amorphous HfO2 with 6.7 OH per nm², reaction O-H* + HfCpCl3 → O-Hf(C5H5)Cl2* + HCl (HfCpCl3 = trichloro(cyclopentadienyl)hafnium) at a full inhibitor layer of acetylacetone (enol) (bound by Hacac + OH* → C5H7O2* + H2O; 3.3 per nm²), 1.19 nm² cell by ωB97M-V//r2SCAN+rVV10 (remark: not checked against measurements; a surface atom is drawn up, over an unknown barrier; one patch of a glass that a learned potential made) -> reaction energy from the separated reactants to the separated products 1.77 eV
bare TiN(100), reaction [C8H17O3P]H* + MoCl5 → [C8H17O3P]MoCl4* + HCl at a full inhibitor layer of octylphosphonic acid (bound by OctPO3H2 → PC8H18O3* + ½ H2; 5.0 per nm²), less one molecule per cell,, 1.78 nm² cell by rev-vdW-DF2//r2SCAN+rVV10 (remark: not checked against measurements) -> final-state energy with products adsorbed, relative to reactants at infinite separation -0.13 eV
Ru(0001) with a (2×2) overlayer of 0.25 ML O in hcp hollow sites, reaction [C6H5N]* + Hf(NMe2)4 → NMe2* + [C6H5N]Hf(NMe2)3 (Hf(NMe2)4 = tetrakis(dimethylamido)hafnium) at a full inhibitor layer of aniline (bound by aniline → C6H6N* + ½ H2; 4.0 per nm²), less one molecule per cell,, in-plane cell area 1.76 nm² by rev-vdW-DF2//r2SCAN+rVV10 (remark: not checked against measurements) -> final-state energy with products adsorbed, relative to reactants at infinite separation 1.27 eV
clean tungsten (110) surface, reaction Si(OH)(OtBu)3 → Si(OtBu)3* + OH* (Si(OH)(OtBu)3 = tris(tert-butoxy)(hydroxy)silane) at a full inhibitor layer of aniline (bound by aniline → C6H6N* + ½ H2; 2.7 per nm²), less one molecule per cell,, in-plane cell area 1.48 nm² by optB88-vdW//r2SCAN+rVV10 (remark: not checked against measurements) -> final-state energy with products adsorbed, relative to reactants at infinite separation -0.09 eV
clean copper (111) surface, reaction Si(NCO)4 → Si(NCO)3* + NCO* at a full inhibitor layer of butanethiol (bound by BuSH → C4H9S* + ½ H2; 6.1 per nm²), less one molecule per cell,, in-plane cell area 1.48 nm² by r2SCAN+rVV10 (remark: not checked against measurements) -> final-state energy with products adsorbed, relative to reactants at infinite separation 0.86 eV
amorphous SiO<sub>2</sub> film surface with an areal OH density of 4.1/nm², reaction O-[C3H9Si]* + Ta(NtBu)(NMe2)3 → O-Ta(NtBu)(NMe2)2* + [C3H9Si]NMe2 (Ta(NtBu)(NMe2)3 = (tert-butylimido)tris(dimethylamido)tantalum) at a full inhibitor layer of (dimethylamino)trimethylsilane (bound by SiMe3(NMe2) + H* → SiC3H9* + C2H7N; 2.8 per nm²), less one molecule per cell,, in-plane cell area 1.45 nm² by HSE06-D3(BJ)//r2SCAN+rVV10 (remark: not checked against measurements; one patch of a glass that a learned potential made; the slab has a lower form) -> final-state energy with products adsorbed, relative to reactants at infinite separation 0.72 eV, reaction energy from the separated reactants to the separated products 0.16 eV
amorphous Si2N2O with 1.7 NH2, 3.4 OH and 3.4 NH per nm², reaction O-H* + Mo(PhEt)2 → O-Mo(PhEt)(PhEt·H)* (Mo(PhEt)2 = bis(ethylbenzene)molybdenum), 1.18 nm² cell by HSE06-D3(BJ)//r2SCAN+rVV10 (remark: not checked against measurements; its edge-sharing tetrahedra may be unusually reactive; one patch of a glass that a learned potential made; the slab has a lower form) -> final-state energy with products adsorbed, relative to reactants at infinite separation -0.08 eV
amorphous WO3 with 4.1 OH per nm² (a model of tungsten's native oxide), carrying the product of O-H* + Ru(cymene)(chd) → O-Ru(chd)(cymene·H)*, reaction Ru(chd)(cymene·H)* + H2 → Ru(cymene·H)(H2)* + chd, in-plane cell area 1.46 nm² by optB88-vdW//r2SCAN+rVV10 (remark: not checked against measurements; one patch of a glass that a learned potential made) -> reaction energy from the separated reactants to the separated products 0.93 eV
amorphous Al<sub>2</sub>O<sub>3</sub> film surface with an areal OH density of 7.2/nm², reaction C4H7O2* + H2 → nPrCOOH + H* at a full inhibitor layer of butanoic acid (bound by nPrCOOH + OH* → C4H7O2* + H2O; 4.5 per nm²), in-plane cell area 1.11 nm² by HSE06-D3(BJ)//r2SCAN+rVV10 (remark: r2SCAN+rVV10 missed its lab check on layers' densities and losses; one patch of a glass that a learned potential made; the reference surface relaxed to a lower form; the slab has a lower form) -> final-state energy with products adsorbed, relative to reactants at infinite separation 1.17 eV, reaction energy from the separated reactants to the separated products 1.94 eV, energy of desorption of the volatile product 0.78 eV
disordered RuO<sub>2</sub> layer on Ru(0001), with 3.8 OH per nm² (a model of ruthenium's native oxide), reaction Ru(EtCp)2 → C14H17Ru* + H* (by C-H scission; Ru(EtCp)2 = bis(ethylcyclopentadienyl)ruthenium), in-plane cell area 1.57 nm² by RPBE//r2SCAN+rVV10 (remark: not checked against measurements; its electronic state is in doubt; one patch of a glass that a learned potential made) -> final-state energy with products adsorbed, relative to reactants at infinite separation 0.29 eV
wurtzite CoO(0001) with 5.7 bridging OH per nm² (a model of native cobalt oxide), reaction O-[C6H11]* + Hf(NMe2)4 → O-Hf(NMe2)3* + [C6H11]NMe2* (Hf(NMe2)4 = tetrakis(dimethylamido)hafnium) at a full inhibitor layer of 3-hexyne (bound by hexyne + H* → C6H11*; 2.8 per nm²), less one molecule per cell,, in-plane cell area 1.40 nm² by HSE06-D3(BJ)//r2SCAN+rVV10 (remark: not checked against measurements) -> final-state energy with products adsorbed, relative to reactants at infinite separation -0.60 eV